## ZnBeSe₂ [No. 160], pair: Be Zn
PET-MAD, in a cluster expansion on structures that the potential relaxed and DFT didn't results
remark: not scaled to DFT
antisite fraction at 1000 K (MLIP cluster expansion scaled to DFT): 50 %
ordering energy ΔE_ord (CE of a machine-learned interatomic potential, with scaling to DFT): -16 meV/atom

## Sc₃P₂S [No. 71], pair: P S
PET-MAD, in a cluster expansion on structures that the potential relaxed and DFT didn't results
remark: not scaled to DFT
antisite fraction at 1000 K (MLIP cluster expansion scaled to DFT): 66.7 %
ordering energy ΔE_ord (CE of a machine-learned interatomic potential, with scaling to DFT): 5 meV/atom